Computed values

aqueous cleavage of the Si-Cl bond of Si(SiH3)3-Cl (a cluster model of silicon after a halogen's etch) by water (helped by F⁻), 3 extra explicit H2O, [etchant] = 1 M, direct route, no adduct
functional: LC-ωPBE-D3(BJ)/SMD//B3LYP-D4
remark: this method missed its lab check; no saddle was found, so a constrained structure stands in for it
ΔG‡ relative to separated reactants (Si-O forming, Si-Cl breaking, H transfer, 25 °C): 40.7 kJ/mol

gaseous GaBr3(py), name: tribromo(pyridine)gallium
functional: ωB97X-D3(BJ)
Ga–Br distance (center to ligand): 2.298 angstrom
interatomic distance d(Ga-N): 2.041 angstrom
smallest Br–Ga–Br valence angle: 114 degrees
largest Br–Ga–Br bond angle: 116 degrees
smallest angle subtended at gallium by its bromine and nitrogen neighbours: 102 degrees
widest Br–Ga–N angle: 104 degrees